Calculated properties

Compound & Symmetry & Method & Cell volume per atom [Å³ per atom] \\
\hline
tetragonal TbOF & No. 129 & DFT-r2SCAN & 11.9 \\
Sn4O & Pm-3m & MACE-MPA-0 (machine-learned potential) & 23.1 \\
Ru4PtAl5 & P4/mmm & DFT-PBEsol & 13.3 \\
tetragonal Cd$_{2}$SeTe & No. 122 & SCAN+rVV10 & 31.3 \\
rhombohedral Zn$_{4}$BeS$_{2}$Se$_{3}$ & No. 160 & DFT-r2SCAN & 20.4 \\
tetragonal VLi$_{2}$CsO$_{4}$ & No. 121 & DFT-PBEsol & 14.4 \\
KNaBa2Br6 & R3 & DFT-PBEsol & 38.3 \\
orthorhombic ZnBa$_{2}$AsP & No. 46 & WC & 28.8 \\
rhombohedral Zn$_{3}$S$_{2}$Se & No. 160 & DFT (LDA) & 20.0 \\
orthorhombic Pt$_{3}$Cs$_{2}$Se$_{4}$ & No. 69 & DFT-HSE06 & 30.6 \\
rhombohedral Sn$_{2}$Mo$_{3}$V$_{3}$ & No. 155 & DFT-PBEsol & 15.4 \\
PdSnS4 & C2/m & DFT (LDA) & 19.3 \\